DFT results

Ca₆In₅Mg (Cmmm, #65); r²SCAN; hyperbolic spectral bandwidth Δ(ħω): 0.00 eV; average interband ε₂ between 800 and 2500 nm: 15
Ba5AcS6 (C2/m); r2SCAN+rVV10; hyperbolic spectral bandwidth Δ(ħω): 0.00 eV; average interband ε₂ between 800 and 2500 nm: 0.13
CaSe₈Zr₄ (R3̄m, #166); r2SCAN+rVV10; hyperbolic spectral bandwidth Δ(ħω): 0.58 eV; average interband ε₂ between 800 and 2500 nm: 0.55
Rb2Po5 (C2/m); r2SCAN+rVV10; hyperbolic spectral bandwidth Δ(ħω): 0.51 eV; average interband ε₂ between 800 and 2500 nm: 14
B₂Ca₂Pt₇Sr (R3̄m, #166); r²SCAN; hyperbolic spectral bandwidth Δ(ħω): 0.00 eV; average interband ε₂ between 800 and 2500 nm: 45
Ba₂In₇Sn (P4̄m2, #115); r²SCAN; hyperbolic spectral bandwidth Δ(ħω): 0.00 eV; average interband ε₂ between 800 and 2500 nm: 30
C₂V₃ (R3̄c, #167); r²SCAN; hyperbolic spectral bandwidth Δ(ħω): 0.00 eV; average interband ε₂ between 800 and 2500 nm: 44
Ca₂Cu₄Ga₃In (P4̄m2, #115); r²SCAN; hyperbolic spectral bandwidth Δ(ħω): 0.00 eV; average interband ε₂ between 800 and 2500 nm: 38
Ca₃ScSe₈Y₃ (R3̄m, #166); r2SCAN+rVV10; hyperbolic spectral bandwidth Δ(ħω): 0.07 eV; average interband ε₂ between 800 and 2500 nm: 1.3
In₇Pt₂Y (I4/mmm, #139); r²SCAN; hyperbolic spectral bandwidth Δ(ħω): 0.00 eV; average interband ε₂ between 800 and 2500 nm: 35
AgNTi₂ (Pmmn, #59); r²SCAN; hyperbolic spectral bandwidth Δ(ħω): 0.00 eV; average interband ε₂ between 800 and 2500 nm: 39
BaMg₄Zn₉ (I4/mcm, #140); r²SCAN; hyperbolic spectral bandwidth Δ(ħω): 0.00 eV; average interband ε₂ between 800 and 2500 nm: 66
AgAu₂In₂ (P4/mbm, #127); r²SCAN; hyperbolic spectral bandwidth Δ(ħω): 0.00 eV; average interband ε₂ between 800 and 2500 nm: 47
Ge₂PtRuY (I4̄m2, #119); r²SCAN; hyperbolic spectral bandwidth Δ(ħω): 0.00 eV; average interband ε₂ between 800 and 2500 nm: 26
Ti2TaPd (P4/mmm); r²SCAN; hyperbolic spectral bandwidth Δ(ħω): 0.00 eV; average interband ε₂ between 800 and 2500 nm: 45
Mg6InGa5 (Immm); r²SCAN; hyperbolic spectral bandwidth Δ(ħω): 0.05 eV; average interband ε₂ between 800 and 2500 nm: 22
Ag₄InMg₅ (P4/mmm, #123); r²SCAN; hyperbolic spectral bandwidth Δ(ħω): 0.00 eV; average interband ε₂ between 800 and 2500 nm: 37
CrNi₅ (Cmmm, #65); r²SCAN; hyperbolic spectral bandwidth Δ(ħω): 0.00 eV; average interband ε₂ between 800 and 2500 nm: 64
Al₃CoSc₂ (P6₃/mmc, #194); r²SCAN; hyperbolic spectral bandwidth Δ(ħω): 0.00 eV; average interband ε₂ between 800 and 2500 nm: 43
Nb₄PdTa₅ (P4/mmm, #123); r²SCAN; hyperbolic spectral bandwidth Δ(ħω): 0.00 eV; average interband ε₂ between 800 and 2500 nm: 51
Ga₉Pd₃Sr (C2/m, #12); r²SCAN; hyperbolic spectral bandwidth Δ(ħω): 0.00 eV; average interband ε₂ between 800 and 2500 nm: 65
LaRu₂Zn₃ (P6/mmm, #191); r²SCAN; hyperbolic spectral bandwidth Δ(ħω): 0.00 eV; average interband ε₂ between 800 and 2500 nm: 59
BiRuSc₂ (P4/mmm, #123); r²SCAN; hyperbolic spectral bandwidth Δ(ħω): 0.00 eV; average interband ε₂ between 800 and 2500 nm: 34
La₈P₃SeTe₄ (R3̄m, #166); r2SCAN+rVV10; hyperbolic spectral bandwidth Δ(ħω): 0.16 eV; average interband ε₂ between 800 and 2500 nm: 11